formula & space group & case & functional & remark & surface energy [J m-2] \\
\hline
TaW (100) surface & Cmmm, #65 & 9.6 Å thin film & EAM (force field) & - & 2.65 \\
delafossite CoO$_2$Pd (11$\bar{2}$0) surface & R$\bar{3}$m, #166 & 4.2 Å thin film & DFT (LDA) & doubtful: it includes the strain energy of another functional's geometry & 1.97 \\
Ga3Al2P5 & R3m & (11-20) surface, 7.8 Å film & DFT-PBE & - & 0.79 \\
Ti2HfCN2 & Imm2 & (010) surface, 4.3 Å film & PET-OMat-S (machine-learned potential) & - & 1.41 \\
umangite (Cu$_3$Se$_2$) & - & (100) slab, 12.5 Å thin film & DFT (r2SCAN) & doubtful: it includes the strain energy of another functional's geometry & 1.09 \\
GeSiTi (001) surface & C2/c, #15 & 6.5 Å thin film & DFT-PBEsol & - & 1.94 \\
Mg2SSe & P3m1 & (11-20) surface, 6.2 Å film & SevenNet-l3i5 (machine-learned potential) & - & 0.53 \\
Si$_2$TiZr (010) surface & Pmc2$_1$, #26 & 15.4 Å thin film & PET-OMat-S (machine-learned potential) & - & 2.14 \\
InN$_6$Sc$_5$ (010) surface & C2/m, #12 & 9.7 Å thin film & PET-OMat-S (machine-learned potential) & - & 2.53 \\
Al$_5$As$_4$P (11$\bar{2}$0) surface & R3m, #160 & 8.0 Å thin film & DFT-PBE & - & 0.72 \\
MoN$_2$W (11$\bar{2}$0) surface & P3m1, #156 & 7.3 Å thin film & DFT-PBEsol & - & 1.59 \\
rock-salt ZrN & Fm-3m & (110) surface, 4.9 Å film & DFT-PBE & - & 2.66 \\
AlSb (aluminium antimonide) & - & (110) slab, 6.5 Å thin film & DFT (r2SCAN) & - & 0.69 \\
MoNbW (010) surface & Fmm2, #42 & 6.8 Å thin film & DFT-PBEsol & - & 3.17 \\
PdS$_2$ (palladium disulfide) & Pbca, #61 & (010) slab, 5.6 Å thin film & DFT (LDA) & - & 0.61 \\
HfMoSi (010) surface & Pnma, #62 & 3.5 Å thin film & DFT-PBE & doubtful: it includes the strain energy of another functional's geometry & 2.40 \\